r2SCAN run on ZrNi2Ge2 in P4/nmm finished: mean Bader basin volume (Zr) = 14.5 Å³, mean Bader basin volume (Ni) = 13.4 Å³, mean Bader basin volume (Ge) = 15.8 Å³